Simulation summary

monoclinic Ir3 Ru3 W2 (space group Pm, monoclinic), neutral iridium vacancy (site 2 of 3), 32 atoms per supercell, pure elements as reference; DFT (PBEsol); ΔE_f 3.79 eV
W2MoS4Te2, neutral Mo-on-Te antisite (next to 1 Mo and 2 W) in a sheet, 27-atom cell; r2SCAN meta-GGA (remark: doubtful); valence band maximum below the vacuum level 4.23 eV
Hf2NiAl3 (space group P63/mmc), Mo substituting for Hf, 1 in 12; DFT (PBEsol); DOS within ~0.4 eV of E_F 0.777 states/eV per atom
orthorhombic Cu1 Pd1 Sc1(1 0 0) surface (space group Cmcm, orthorhombic), thickness t = 6.4 Å; HSE06 hybrid DFT; theoretical energy gap 0.00 eV
monoclinic C2NH8Br (space group P21/m, monoclinic), bromine-site tellurium, 1 out of 4; HSE06+D3; unit cell dimension a 4.575 angstrom; unit-cell parameter b 6.237 angstrom; c 8.463 angstrom; mean dopant–neighbour distance over the 3 closest atoms 2.546 angstrom; volume change per atom 4.913 %
orthorhombic Ir1 Ti3(0 1 0) surface (space group Immm, orthorhombic), thickness t = 6.6 Å; r2SCAN meta-GGA; E_surf 2.27 J/m^2
monoclinic Mo1 N4 Ta2 W1 (space group P2/m, monoclinic), neutral tantalum vacancy (site 2 of 2), simulation box of 32 atoms; DFT (PBEsol); DOS within ~0.4 eV of E_F 0.359 states/eV per atom
MgHfPt2Bi2 (space group Fdd2), Zr substituting for Hf, 1 in 4; r2SCAN meta-GGA; unit cell dimension a 9.166 angstrom; unit-cell parameter b 9.169 angstrom; c 12.99 angstrom; mean dopant–neighbour distance over the 4 closest atoms 2.761 angstrom; volume change per atom 0.142 %